Simulation summary

1. Ge13Si3 (Cm), neutral H interstitial, 32-atom cell, Ge-rich: SevenNet-l3i5 (machine-learned potential) formation energy 0.77 eV
2. CdZnS2 (R3m), neutral S vacancy (next to 4 Zn), 32-atom cell, from the pure elements: PBE+D3(BJ) (remark: doubtful: it includes the strain energy of another functional's geometry) formation energy 4.09 eV
3. AlNbO6Pb2 (P4/mmm), neutral Al self-interstitial (Al_i), 30-site supercell, all Δμ = 0 relative to the elemental phases: SevenNet-l3i5+D3(BJ) (machine-learned potential) formation energy 1.54 eV
4. Li7Pb2 (Cmmm), neutral Li antisite on the Pb site (Li_Pb) (next to 13 Li and 1 Pb), Pb-rich limit, 36-atom supercell: r²SCAN formation energy 1.87 eV
5. GeMoSi5W2 (Cm), neutral Si vacancy (V_Si) (next to 1 Ge, 1 Mo, 4 Si and 4 W), 27-site supercell, all Δμ = 0 relative to the elemental phases: SevenNet-0 (machine-learned potential) formation energy 1.17 eV
6. AlBN2 (Cm), neutral B vacancy (site 1 of 2), 32-atom cell, from the pure elements: GGA-PBE formation energy 7.59 eV
7. C2NbTa (P-6m2), neutral Ta vacancy (V_Ta), 32-site supercell, all Δμ = 0 relative to the elemental phases: PET-OMAD-S (machine-learned potential) formation energy 5.17 eV
8. Fe (I4/mmm), neutral interstitial H (H_i), 32-site supercell, all Δμ = 0 relative to the elemental phases: GGA-PBE formation energy 0.19 eV
9. MnCr2O4 (F-43m), neutral Mn vacancy (site 2 of 2), 28-atom cell, from the pure elements: GGA-PBEsol formation energy 1.83 eV
10. CoNiSi4 (R-3m), neutral Si-on-Ni antisite, 24-atom cell, from the pure elements: SevenNet-0 (machine-learned potential) formation energy 2.28 eV
11. Ag3Al5 (Amm2), neutral Al antisite on the Ag site (Al_Ag) (next to 4 Ag and 8 Al), Al-rich limit, 32-atom supercell: GGA-PBEsol formation energy 0.03 eV
12. Cd3SeTe2 (C2), neutral Cu interstitial, 24-atom cell, from the pure elements: GGA-PBEsol formation energy 1.09 eV
13. As4In5P (Cm), neutral In vacancy (V_In) (site 1 of 5), 30-site supercell, all Δμ = 0 relative to the elemental phases: MACE-MPA-0 (machine-learned potential) formation energy 2.32 eV
14. Al2O5Si (Pnnm), neutral O vacancy (V_O) (site 1 of 4), 32-site supercell, all Δμ = 0 relative to the elemental phases: r2SCAN+D3(BJ) (remark: doubtful: it includes the strain energy of another functional's geometry) formation energy 6.54 eV
15. IrTe2 (P-3m1), neutral Te vacancy (V_Te), Ir-rich limit, 27-atom supercell: PET-MAD-S 1.6 (machine-learned potential) (remark: doubtful: it includes the strain energy of another functional's geometry) formation energy 1.94 eV
16. SiGe (P21/m), neutral Ge interstitial, under +2% of biaxial strain in the (001) plane ({110} on the underlying cubic axes), 64-atom cell, Ge-rich: GGA-PBE (remark: doubtful: it includes the strain energy of another functional's geometry) formation energy 3.58 eV
17. MgO4S (Cmcm), neutral S vacancy (V_S), 36-site supercell, all Δμ = 0 relative to the elemental phases: GGA-PBEsol formation energy 9.17 eV
18. Pb4SSeTe2 (Pmm2), neutral Pb vacancy (V_Pb) (site 3 of 4), 32-site supercell, all Δμ = 0 relative to the elemental phases: GGA-PBEsol formation energy 2.11 eV
19. NbSe8W3 (Pmm2), neutral Se antisite on the W site (Se_W) (site 1 of 3), 24-site supercell, all Δμ = 0 relative to the elemental phases: PBE+D3(BJ) formation energy 4.43 eV
20. Al4As2PSb (R3m), neutral As vacancy (V_As) (site 1 of 2), 32-site supercell, all Δμ = 0 relative to the elemental phases: MACE-MPA-0 (machine-learned potential) formation energy 3.26 eV
21. N3Sc2Y (P-3m1), neutral interstitial H (H_i), 24-site supercell, all Δμ = 0 relative to the elemental phases: PET-OMAD-S (machine-learned potential) formation energy 0.55 eV
22. Au3PS3 (R3c), neutral P vacancy (V_P), 28-site supercell, all Δμ = 0 relative to the elemental phases: GGA-PBE (remark: doubtful: it includes the strain energy of another functional's geometry) formation energy 2.38 eV
23. C2SiV (P3m1), neutral vanadium vacancy (Vac_V) (site 1 of 2), 32-site supercell, all Δμ = 0 relative to the elemental phases: GGA-PBEsol formation energy 4.58 eV
24. GeO6SnZn2 (R3), neutral Zn antisite on the Ge site (Zn_Ge), 40-site supercell, all Δμ = 0 relative to the elemental phases: GGA-PBEsol formation energy 4.29 eV